First-principles data

alpha-alumina (R-3c), H interstitial complexed with substitutional Zr on the Al site (H_i–Zr_Al), charge -1, spin 1/2, about C1 symmetry, nucleus: Al with 6 O at 1.85 to 2.01 Å, 3.44 Å from the atom with the most spin | PBEsol on HSE06 geometries | aluminum-27 nuclear quadrupole coupling eQV_zz/h: -5.43 MHz | spin-up minus spin-down electron count in the atom's Voronoi cell: 0.004 electrons
wurtzite aluminum nitride, substitutional S on the N site complexed with substitutional Ge on the Al site (S_N–Ge_Al), charge +1, spin 1/2, about Cs symmetry, nucleus: Al with 4 N at 1.89 to 1.90 Å, 3.33 Å from the atom with the most spin | DD-PBE0 on HSE06 geometries (remark: this charge is never the stable one) | aluminum-27 nuclear quadrupole coupling eQV_zz/h: 1.33 MHz | spin-up minus spin-down electron count in the atom's Voronoi cell: 0.014 electrons